Calculated properties

When GaAlP2 in P-4m2 is calculated with DFT (PBE), the VRH shear modulus G is 48.87 GPa, the Hill Young's modulus EH is 121.8 GPa, the C11 is 153.8 GPa, the C12 is 28.67 GPa, the C13 is 56.98 GPa and the C33 is 125.1 GPa.